First-principles data

Calculations on HfCoPdSi2 (I-4m2) with MACE-MPA-0 (machine-learned potential) yield a lowest optical-branch frequency at the BZ center (negative for an imaginary mode) of 88.11 cm-1. Calculations on Ba₂SrHf₃O₉ (P-3m1) with SevenNet-l3i5 (machine-learned potential) yield a VRH shear modulus G of 97.06 GPa, an aggregate Young's modulus Y (VRH) of 242.2 GPa, an elastic stiffness c11 of 285.8 GPa, an elastic stiffness c12 of 92.18 GPa, an elastic stiffness c13 of 102.2 GPa and an elastic stiffness c33 of 274.0 GPa. Calculations on CoPtNi₂Si₄ (Pm) (ε_biax = +2% in the (001) plane, all other strains zero) with r2SCAN yield a near-Fermi-level density of states (DOS, window half-width ≈ 0.2 eV) of 0.289 states/eV per atom, an energy relative to the unstrained structure of 13.43 meV atom⁻¹ and an average of the two in-plane principal stresses (tension taken as positive) of 8.288 GPa. Calculations on Pb₂ZrGeO₆ (Amm2) (Amm2 ordering, 50% unlike pairs) with PBE+D3(BJ) yield a crystal density of 8.146 g/cm^3, a mean nearest-neighbour (NN) spacing of 2.012 angstrom, an a-axis lattice constant of 3.989 angstrom, a b-axis length of 7.676 angstrom and a c lattice constant of 8.978 angstrom. With PBEsol, we obtain for CuAlNBr (I2₁2₁2₁) (+1.6% biaxial strain parallel to (001)) a V/N of 16.5 Å^3/atom. With PBEsol, we obtain for In₄Cl₃Br (P4/mmm) (P = 4.5 GPa) an a-axis lattice constant of 3.636 angstrom, a c lattice constant of 14.42 angstrom, a crystal density of 5.622 g/cm^3, a mean nearest-neighbour (NN) spacing of 3.127 angstrom, a shortest In–neighbor distance in the first coordination shell of 3.114 angstrom and a maximum distance from In to its first-shell neighbors of 3.860 angstrom. With PET-OMat-S (machine-learned potential), we obtain for DyFeCo₄ (P-6m2) a lowest optical-branch frequency at the BZ center (negative for an imaginary mode) of 77.41 cm-1. Calculations on TaNbCN (P4/mmm) (+1.2% biaxial strain parallel to (001)) with r2SCAN yield a V/N of 11.2 Å^3/atom.